Calculated properties

| formula | system | functional | remark | potential energy referenced to the undisturbed surface and a distant projectile [eV] |
|---|---|---|---|---|
| bare W(100) | one impact of a neutral 15 eV He atom, incident along the normal, on a line that passes 0.42 Å from W at the top and 1.76 Å from W 1.5 Å below the top, slab at 0 K, at the moment of the greatest force on the projectile | r2SCAN+rVV10 on r2SCAN geometries | not checked against measurements; one trajectory, not a mean | 13.12 |
| Si(100)-2×1 fully covered by H-Si-Si-H dimers | one impact of a neutral 25 eV Ar atom, incident along the normal, aimed at a point 0.1 Å from the middle of the widest gap between the top atoms, on a line that passes 1.91 Å from Si 1.2 Å below the top and 0.15 Å from Si 2.5 Å below the top, slab at 0 K, at the moment of the greatest force on the projectile | RPBE on r2SCAN geometries | not checked against measurements; one trajectory, not a mean | 14.25 |
| graphite(0001) | one impact of a neutral 14 eV Ar atom, incident at 60° from the normal, on a line that passes 1.79 Å from C at the top and 1.37 Å from C at the top, slab at 0 K, at the moment of the greatest force on the projectile | RPBE on r2SCAN geometries | not checked against measurements; one trajectory, not a mean | 2.95 |
| bare (100)-oriented MgO surface | one impact of a neutral 35 eV Ar atom, incident along the normal, on a line that passes 1.09 Å from O at the top and 1.11 Å from Mg at the top, slab at 0 K, at the moment of the greatest force on the projectile | r2SCAN+rVV10 on r2SCAN geometries | not checked against measurements; one trajectory, not a mean | 14.34 |
| Si0.5Ge0.5(100)-(2×1), with one Cl on each dimer atom | one impact of a neutral 25 eV Ar atom, incident along the normal, on a line that passes 1.58 Å from Cl 1.9 Å above the top and 1.82 Å from Si 2.5 Å below the top, slab at 0 K, at the moment of the greatest force on the projectile | PBEsol on r2SCAN geometries | not checked against measurements; one trajectory, not a mean | 5.57 |
| clean (111) surface of platinum | one impact of a neutral 14.3 eV Xe atom, incident at 45° from the normal, on a line that passes 1.37 Å from Pt at the top and 0.74 Å from Pt at the top, slab at 0 K, at the moment of the greatest force on the projectile | RPBE on r2SCAN geometries | not checked against measurements; one trajectory, not a mean | 5.96 |
| NH2- and NH-terminated a-Si3N4 (rearranged structure) | one impact of a neutral 25 eV Ar atom, incident along the normal, on a line that passes 1.12 Å from N 4.2 Å below the top and 0.41 Å from Si 5.2 Å below the top, slab at 0 K, at the moment of the greatest force on the projectile | HSE06 on r2SCAN geometries | not checked against measurements; one trajectory, not a mean; a learned potential made the glass | 8.37 |
| clean (111) surface of copper | one impact of a neutral 25 eV H atom, incident along the normal, aimed at a point 0.1 Å from the highest Cu atom, on a line that passes 0.10 Å from Cu at the top and 1.36 Å from Cu 2.1 Å below the top, slab at 0 K, at the moment of the greatest force on the projectile | RPBE on r2SCAN geometries | not checked against measurements; the pseudopotentials make the closest collision's repulsion too high; one trajectory, not a mean; leaves out the loss to the electrons, which may be larger | 24.82 |
| clean (110) surface of molybdenum | one impact of a neutral 15 eV Ar atom, incident along the normal, on a line that passes 0.87 Å from Mo at the top and 0.84 Å from Mo 2.1 Å below the top, slab at 0 K, at the moment of the greatest force on the projectile | r2SCAN | not checked against measurements; one trajectory, not a mean | 9.68 |
| rearranged form of amorphous SiO2 with F | one impact of a neutral 25 eV Ar atom, incident along the normal, on a line that passes 0.81 Å from F at the top and 1.47 Å from Si 1.3 Å below the top, slab at 0 K, at the moment of the greatest force on the projectile | r2SCAN+rVV10 on r2SCAN geometries | not checked against measurements; one trajectory, not a mean; a learned potential made the glass | 8.04 |
| fluorinated (-111) facet of m-HfO2 carrying 18.3 F per nm² | one impact of a neutral 35 eV Ar atom, incident along the normal, aimed at a point 0.1 Å from the highest Hf atom, on a line that passes 0.54 Å from F 1.8 Å above the top and 0.10 Å from Hf at the top, slab at 0 K, at the moment of the greatest force on the projectile | PBEsol on r2SCAN geometries | not checked against measurements; one trajectory, not a mean | 11.61 |
| single-layer MoS2 | one impact of a neutral 50 eV Ar atom, incident along the normal, aimed at a point 0.1 Å from the highest atom, which is S, on a line that passes 0.10 Å from S at the top and 1.73 Å from Mo 1.6 Å below the top, slab at 0 K, at the moment of the greatest force on the projectile | PBEsol on r2SCAN geometries | not checked against measurements; one trajectory, not a mean | 22.68 |
| free monolayer of h-BN | one impact of a neutral 75 eV Ar atom, incident along the normal, aimed at a point 0.1 Å from the highest B atom, on a line that passes 0.10 Å from B at the top and 1.38 Å from N at the top, slab at 0 K, at the moment of the greatest force on the projectile | r2SCAN+rVV10 on r2SCAN geometries | not checked against measurements; one trajectory, not a mean | 29.97 |
| bare Ru(0001) | one impact of a neutral 5 eV O atom, incident along the normal, aimed at a point 0.1 Å from the highest Ru atom, on a line that passes 0.10 Å from Ru at the top and 1.48 Å from Ru 2.0 Å below the top, slab at 0 K, at the moment of the greatest force on the projectile | PBEsol on r2SCAN geometries | not checked against measurements; one trajectory, not a mean | 3.50 |